formula & space group & system & theory & result & experiment \\
\hline
RbLiAu2 & P4/mmm & at 4 GPa & PBEsol & change in cell volume -9.992 % & - \\
B20 NiSi & P2₁3 & -1% [001] uniaxial strain & PBEsol & crystal density 6.469 g/cm3; nearest-neighbor distance averaged over all atoms 2.341 angstrom; shortest bond length from Si to its first coordination sphere 2.341 angstrom; longest Si bond length in the first coordination shell 2.425 angstrom; mean lateral strain ε_lat 0.429 % & unstrained NiSi (orthorhombic, Pnma): density 5.92 g/cm³ (theoretical density) \\